Computed values

At the harmonic transition-state theory on optB88-vdW//rev-vdW-DF2 level, the surface reaction cyclo[CCHCHCHCH]* -> cyclo[CCCHCHCH]* + H* on the (110) face of D0₂₃ ZrAl3, Al-terminated (remark: the same calculation in rev-vdW-DF2 missed its lab check on barriers) shows a lg(k_fwd/s⁻¹) at 200 °C of 2.9, a lg(k_fwd/s⁻¹) at 300 °C of 4.6, a lg(k_fwd/s⁻¹) at 400 °C of 5.8 and a log10 of the backward rate constant in site⁻¹ s⁻¹ at 300 °C and unit coverages of 4.2.

At the HSE06 ΔSCF on r2SCAN geometries level, a Ga atom (neighbours O at 1.81, 1.81, 1.83 and 1.91 Å; nearest metal Ga at 2.83 Å) in amorphous ternary oxide containing indium and gallium in a mole ratio of 1 to 5 (defect-free, quenched sample 6) (remark: not checked against measurements; a learned potential made the glass) shows a core-electron binding energy shift ΔCEBE of Ga 2p from the Ga mean in the defect-free film of -0.13 eV.

According to PBEsol on HSE06 geometries, substitutional Sc on the Zr site next to interstitial H in monoclinic zirconium oxide in P21/c, #14 (charge -1, spin 1/2, about C1 symmetry, nucleus: Zr with 7 O at 2.09 to 2.26 Å, 3.35 Å from the atom with the most spin) (remark: this charge is never the stable one) has a Voronoi spin population of the atom of 0.122 electrons.

At the r²SCAN level, an O atom (bonded to 2 In and 2 Zn; 2.98 Å from the defect) at an O vacancy holding two H (charge +2; as one H on metal and a hydroxyl; the missing O was bonded to 4 Zn; nearest metals Zn at 1.9 Å, Zn at 1.9 Å, Zn at 2.0 Å, Zn at 2.0 Å and Ga at 3.6 Å) in amorphous In-Ga-Zn oxide (In:Ga:Zn = 5:1:6) (remark: such values missed their lab check; a learned potential made the glass) shows an electric quadrupole coupling constant C_Q of the O-17 nucleus of -1.81 MHz and a η_Q of 0.25.